DFT results

Cu2ZnSiS4 (Pc), Zn 2p core level, reference: zinc, in space group 194 by r2SCAN => binding energy relative to the valence band maximum 1021.97 eV, core-level shift 0.17 eV, initial-state component of the XPS chemical shift -0.90 eV, final-state contribution to the CLS 1.06 eV